First-principles data

H adatom on Mo(110) already carrying 6.8 N atoms/nm², simulation cell of 1.75 nm² in the surface plane by optB88-vdW//rev-vdW-DF2 (remark: the same calculation in rev-vdW-DF2 missed its lab check on clean surfaces; the clean surface's cell may differ in width) -> change in adsorption energy from the clean surface (positive if weaker) 0.14 eV